{"compound": "single Nb dopant replacing a host atom 2.2 Å under the Ti(0001) surface", "method": "RPBE on rescaled rev-vdW-DF2 geometries", "remark": "the same calculation in rev-vdW-DF2 missed its lab check on pure metals; magnetic, but relaxed without spin; reference state: magnetic, but relaxed without spin", "segregation energy (from the like site 4.5 Å deep, negative if this site is favored) [eV]": 0.01}
{"compound": "HfN", "space_group": "Fm-3m", "system": "Nb on Hf's site at the coherent twin boundary through the cations on (111)", "method": "RPBE on r²SCAN geometries", "remark": "not checked against measurements; the reference site may not be converged", "segregation energy (on the site nearest the fault plane, negative if bound) [eV]": 0.078}
{"compound": "Zr substituting for one Co atom at a depth of 3.0 Å in Co/Si-terminated CoSi(100)", "method": "rev-vdW-DF2", "remark": "this method missed its lab check on pure metals", "segregation energy (from the like site 4.3 Å deep, negative if this site is favored) [eV]": -1.23}
{"compound": "indium arsenide", "space_group": "F-43m", "system": "In-site Mn at the (111) ISF, charge state -1", "method": "HSE06 on r²SCAN geometries (VASP)", "remark": "not checked against measurements; uncertain by about 0.005 eV from the potential step across the fault", "segregation energy (on the site nearest the fault plane, negative if bound, from the side of the polar fault on which the guest's energy is lower) [eV]": 0.010, "segregation energy (on the lowest site near the fault, negative if bound, from the side of the polar fault on which the guest's energy is lower) [eV]": -0.004}
{"compound": "platinum", "space_group": "Fm-3m", "system": "Pt-site Ni at the (111) ISF", "method": "PBEsol on r²SCAN geometries", "remark": "not checked against measurements", "segregation energy (on the site nearest the fault plane, negative if bound) [eV]": 0.056, "segregation energy (on the lowest site near the fault, negative if bound) [eV]": -0.007}